DFT results

Crystal; Case; Functional; sum of the net atomic Bader charges over the adsorbate [e]; E_vac(after adsorption) − E_vac(before adsorption) [eV]; Adsorbate magnetic moment, Hirshfeld spin analysis, magnitude [μ_B]
atomic I adsorbed on α-cristobalite SiO2(101) with 4.9 single silanols per nm²; coverage 0.61 per nm²; r2SCAN+rVV10; -0.01; -0.03; 0.86